DFT results

We ran binary-encounter-Bethe (BEB) theory on Hartree-Fock orbitals with an ωB97M-V threshold on gaseous Ga(acac)3 (name: tris(acetylacetonato)gallium) (remark: not checked against measurements) and found that its total electron-impact ionization cross section at 10 eV is 1.07 Å², its total electron-impact ionization cross section at 12 eV is 2.34 Å², its total electron-impact ionization cross section at 15 eV is 5.10 Å², its total electron-impact ionization cross section at 20 eV is 13.5 Å², its total electron-impact ionization cross section at 30 eV is 27.4 Å² and its total electron-impact ionization cross section at 50 eV is 40.4 Å².